First-principles data

Formula & Symmetry & Method & Remark & Formation energy per atom [eV atom⁻¹] & measured \\
\hline
PbCaBa$_2$Te$_4$ & #10 & DFT-r2SCAN & - & -1.64 & - \\
RuTi$_5$ & #123 & DFT-HSE06 & doubtful: it includes the strain energy of another functional's geometry & -0.27 & - \\
La$_2$SbTe & #123 & DFT-r2SCAN & - & -1.73 & - \\
PdNiRh$_4$La$_2$B$_2$ & #139 & DFT-PBEsol & - & -0.65 & - \\
TlRb$_2$NaCl$_6$ & #148 & r²SCAN+rVV10 & - & -1.78 & - \\
Ni$_2$Co$_4$ScLaC$_2$ & #139 & DFT-PBEsol & - & -0.15 & - \\
AlZn$_2$NaS$_4$ & #121 & vdW-DF-cx & doubtful: it includes the strain energy of another functional's geometry & -1.07 & - \\
MoMgO$_4$ & #63 & optPBE-vdW & - & -2.56 & MoMgO4 (C2/m): formation enthalpy -1400.8 kJ/mol, or -2.4197 eV/atom (298 K) \\
W$_5$S$_6$Se$_4$ & #8 & r²SCAN+D3(BJ) & - & -0.84 & - \\
SnZrS$_3$Se & #12 & DFT-r2SCAN & - & -1.05 & - \\
Cu5ZnAl2 & Cmmm & rMS-RPBEl & doubtful: it includes the strain energy of another functional's geometry & -0.21 & - \\
MoWAu8 & Cmmm & DFT-HSE06 & - & 0.19 & - \\
MgAsPN4 & Cc & PET-MAD-S 1.6 (machine-learned potential) & - & -0.36 & - \\
Co$_2$MoTa & #65 & LAK & - & 0.26 & - \\
Al$_6$Ni$_4$NbTa & #139 & DFT-r2SCAN & - & -0.57 & - \\
CdCsP & #187 & WC & - & -0.35 & - \\
Ge$_3$As$_4$ & #215 & DFT-HSE06 & doubtful: it includes the strain energy of another functional's geometry & -0.02 & - \\
Cu$_2$BaTe$_2$ & #139 & DFT (LDA) & - & -0.69 & - \\
Li$_2$SrGeS$_2$Se$_2$ & #5 & SevenNet-l3i5 (machine-learned potential) & - & -1.19 & - \\
Ni$_2$LaMgGe$_2$ & #164 & DFT-HSE06 & doubtful: it includes the strain energy of another functional's geometry & -0.64 & - \\
ZnMn$_3$S$_2$Te$_2$ & #160 & DFT-PBEsol & not the ground state & -0.21 & - \\
BiK$_2$F$_6$ & #164 & DFT-r2SCAN & - & -2.61 & - \\
MoZr$_2$C$_2$N & #164 & MS2 & - & -0.92 & - \\
HfZr2C2 & R-3m & rVV10 & doubtful: it includes the strain energy of another functional's geometry & -0.76 & - \\